r²SCAN predicts that the (001) surface of HfVSi (I4/mmm) has a surface energy γ of 2.14 J m-2. r2SCAN+rVV10 predicts that hexagonal Mn2VS3 (P63/mcm) has a computed VBM–CBM gap of 1.32 eV. r2SCAN+rVV10 gives TlCuHgTe2 (Pnma) a ρ_calc of 8.38 g/cm³, an E_hull (compound itself excluded from the hull) of 51 meV atom⁻¹ and a cohesive energy per atom of 2.60 eV per atom. r²SCAN gives Fe7Pd (Im-3m) a cell volume per atom of 12.3 Å³/atom. r2SCAN+U gives triclinic Pb2Fe3O6Br (P-1) a cell volume per atom of 17.4 Å³/atom. r²SCAN predicts that orthorhombic TiCoB (Pnma) has a cell volume per atom of 10.2 Å³/atom. GGA-PBE predicts that tetragonal Cu2B3PS4 (I-4m2) has a net magnetization of 0.00 μB per atom. GGA-PBE gives tetragonal LiGe (I41/a) a net magnetization of 0.00 μB per atom. r2SCAN+rVV10 predicts that orthorhombic aluminum oxyhydroxide (AlO(OH)) (Cmc21) has a ρ_calc of 3.15 g/cm³, an E_hull (compound itself excluded from the hull) of 14 meV atom⁻¹ and a cohesive energy per atom of 5.48 eV per atom. Experiment gives AlO(OH) (phase not stated) a density of 3.01 g/cm³. r2SCAN+U+rVV10 predicts that monoclinic Mn3O5(OH) (Cm) has a net magnetization of 0.40 μB per atom. r2SCAN+D4 predicts that tetragonal molybdenum oxytrifluoride (MoOF3) (I4mm) has a cell volume per atom of 12.8 Å³/atom. GGA-PBE gives FeHfTa2O8 (P2) a net magnetization of 0.00 μB per atom. HSEsol gives orthorhombic Cs2CaBrCl3 (Cmcm) a computed VBM–CBM gap of 5.92 eV. r²SCAN predicts that SrCaBi (I4/mmm) has a formation energy from the elements of -1.00 eV per atom. r²SCAN gives orthorhombic V3TcB4 (Pmm2) a cell volume per atom of 9.2 Å³/atom. r2SCAN+U predicts that rhombohedral Co4Sb2O7 (R3m) has a ρ_calc of 5.03 g/cm³.